formula; symmetry; case; method; remark; result
C12H14MnN4O14; P-1; -; r²SCAN+U+rVV10 shifted to the HSE06 gap; -; refractive index at 589 nm 1.58
LiVP2O7; P21; -; r²SCAN+U; -; "rms displacement along one axis at 0 K (Li) 0.087 Å; rms displacement along one axis at 0 K (V) 0.038 Å; rms displacement along one axis at 0 K (P) 0.040 Å; rms displacement along one axis at 0 K (O) 0.057 Å"
MoMnPt2; P4/mmm; -; r²SCAN + SOC; -; "orbital moments (spins along c, Mo) 0.011 μB; orbital moments (spins along c, Mn) 0.026 μB; orbital moments (spins along a, Mo) 0.022 μB; orbital moments (spins along a, Mn) 0.033 μB"
interface between TaN and GaN(10-10); -; -; DFT (r2SCAN); -; interface energy 0.40 J/m²
Sr4Fe3InO12; Im-3m; -; DFT (r2SCAN); -; "Curie temperature 435 K; mean field temperature 739 K; Curie Weiss temperature 739 K"
La2Pt2Si; Immm; -; DFT (r2SCAN); -; "field gradient Vzz (Pt) 41.5 ×10²¹ V/m²; field gradient's asymmetry (Pt) 0.26"
1T-HfSe2; -; Ta dopant on a Hf site; hybrid DFT (HSE06); -; "transition level above valence band (+1/0) 0.77 eV; transition level below conduction band (+1/0) 0.41 eV"
CdGa4As4S; R3m; p-type transport; r²SCAN + SOC; The undoped crystal's own electrons and holes change the coefficient by 10 μV/K or more up to 10¹⁸ per cm³ at 900 K, and the second set's often at heavier doping and lower temperature too. Those values hang on the gap, and on giving electrons and holes the same relaxation time. r2SCAN usually makes a gap too narrow. HSE06 gives these bands a gap of 1.17 eV; Seebeck coefficient at 600 K (doping 1e+21 per cm³) 68 μV/K
Ti12AuIn3; P4/mmm; -; DFT (r2SCAN); -; "field gradient Vzz (Au) 2.34 ×10²¹ V/m²; field gradient's asymmetry (Au) 0.00; quadrupole coupling size (Au) 30.9 MHz; highest NQR line (Au) 15.5 MHz"
Sc4Pt2CuAu; R-3m; -; DFT (r2SCAN); -; "field gradient Vzz (Au) -1.55 ×10²¹ V/m²; field gradient's asymmetry (Au) 0.00"
ZnAs; Pbca; O on As's site; hybrid DFT (HSE06); -; "transition level above valence band (+1/-1) 0.39 eV; transition level below conduction band (+1/-1) 0.52 eV"
SrVTeO6; P312; -; DFT (r2SCAN); -; "rms displacement at 298 K (Sr, c) 0.078 Å; rms displacement at 298 K (Sr, perpendicular to c) 0.098 Å; rms displacement at 298 K (V, c) 0.087 Å; rms displacement at 298 K (V, perpendicular to c) 0.072 Å; rms displacement at 298 K (Te, c) 0.084 Å; rms displacement at 298 K (Te, perpendicular to c) 0.064 Å"
ZrAuGaAl; Pmmm; -; DFT (r2SCAN); -; "quadrupole coupling size (Au) 265 MHz; highest NQR line (Au) 137 MHz"
Fe3Sn2S2; R-3m; -; r²SCAN + SOC; -; "orbital moments (spins along c, Fe) 0.064 μB; orbital moments (spins along a, Fe) 0.062 μB"
CuInAl4S8; R3m; -; DFT (r2SCAN); signs depend on the cell's orientation; Pockels coefficient (r33) 0.31 pm/V
Ni4PtSe8; C2/m; -; r²SCAN + SOC; -; "magnetic anisotropy constant 0.085 MJ/m³; magnetic anisotropy energy 0.065 meV per magnetic atom"